## PbLaScO4 (I4mm)
PBEsol results
mass density: 7.451 g/cm3
average nearest-neighbor distance: 2.133 Å
lattice parameter along the a axis: 3.912 Å
lattice parameter c: 13.25 Å
average first-shell bond length around the Pb site: 2.165 Å